Calculated properties

r²SCAN+rVV10 predicts that C5H8IN3 (space group P21/c, #14) has an electron density-of-states effective mass of 4.9 mₑ, an effective density of states in the conduction band at 300 K of 2.7e+20 per cm³, a CB1–CB2 separation of 0.00 eV, a hole effective mass of 6.8 mₑ, a hole DOS effective mass of 8.6 mₑ and a VB effective density of states at 300 K of 6.3e+20 per cm³.

r2SCAN predicts that YO2H2F (space group P21/m, #11) has an electron density-of-states effective mass of 0.67 mₑ, an effective density of states in the conduction band at 300 K of 1.4e+19 per cm³, a CB1–CB2 separation of 1.33 eV, a hole effective mass of 2.4 mₑ, a hole DOS effective mass of 2.7 mₑ and a VB effective density of states at 300 K of 1.1e+20 per cm³.

r²SCAN+rVV10 gives VLiCs2Se4 (space group Fddd, #70) an electron density-of-states effective mass of 2.5 mₑ, an effective density of states in the conduction band at 300 K of 9.6e+19 per cm³, a CB1–CB2 separation of 0.00 eV, a hole effective mass of 1.9 mₑ, a hole DOS effective mass of 4.2 mₑ and a VB effective density of states at 300 K of 2.1e+20 per cm³.

r2SCAN predicts that MgNaH3 (space group Pnma, #62) has an electron density-of-states effective mass of 0.53 mₑ, an effective density of states in the conduction band at 300 K of 9.6e+18 per cm³, a CB1–CB2 separation of 0.00 eV, a hole effective mass of 1.3 mₑ, a hole DOS effective mass of 1.4 mₑ and a VB effective density of states at 300 K of 4e+19 per cm³.

r2SCAN predicts that CaSn(SO4)2 (space group P-3m1) has an electron density-of-states effective mass of 6.0 mₑ, an effective density of states in the conduction band at 300 K of 3.7e+20 per cm³, a CB1–CB2 separation of 0.88 eV, a hole effective mass of 3.8 mₑ, a hole DOS effective mass of 7.1 mₑ and a VB effective density of states at 300 K of 4.7e+20 per cm³.

r²SCAN+rVV10 gives 2H-SnS2 an electron density-of-states effective mass of 1.7 mₑ, an effective density of states in the conduction band at 300 K of 5.7e+19 per cm³, a CB1–CB2 separation of 3.21 eV, a hole effective mass of 1.2 mₑ, a hole DOS effective mass of 5.7 mₑ and a VB effective density of states at 300 K of 3.4e+20 per cm³.

r²SCAN+U gives Na2TlMoF6 (space group P21/c) an electron density-of-states effective mass of 0.64 mₑ, an effective density of states in the conduction band at 300 K of 1.3e+19 per cm³, an energy difference from the first conduction band to the next with the same spin of 0.03 eV, a separation between Ec↑ and Ec↓ of 0.09 eV, a hole effective mass of 4.6 mₑ and a hole DOS effective mass of 4.6 mₑ.

r²SCAN+rVV10 gives C13H14Cl2CoN2 (space group Imm2) an electron density-of-states effective mass of 19 mₑ, an effective density of states in the conduction band at 300 K of 2e+21 per cm³, an energy difference from the first conduction band to the next with the same spin of 0.01 eV, a hole effective mass of 1.7 mₑ, a hole DOS effective mass of 3.5 mₑ and a VB effective density of states at 300 K of 1.7e+20 per cm³.